{"formula": "MoN(PF3)* on the Mo/N-terminated β-Mo2N(001) surface", "xc": "rev-vdW-DF2", "Mo-N bond length within the adsorbate [Å]": 1.85}